Simulation summary

Task: estimate the LC-ωPBE-D3(BJ)/SMD//B3LYP-D4 result for the aqueous cleavage of the Si-N bond of Si(OH)3-NHSiH3 (a cluster model of silicon nitride) by water (helped by NH4⁺) (with 3 extra explicit water molecules and 1 M etchant, via an associative route) (remark: this method missed its lab check).
Answer: free energy of the product complex with respect to the isolated reactants at 25 °C -3.8 kJ mol⁻¹